Computed values

1. BaSr2Mn2O8 (R3m): PET-OMat-S (machine-learned potential) V/N 15.0 Å^3/atom
2. Na2RhO2F (P-3m1): r²SCAN V/N 11.1 Å^3/atom
3. LaMo$_2$B$_2$N (I4/mmm): GGA-PBEsol V/N 13.3 Å^3/atom
4. AuGeAs2 (C2/m), +1.5% biaxial strain in the (010) plane: optB88-vdW V/N 21.2 Å^3/atom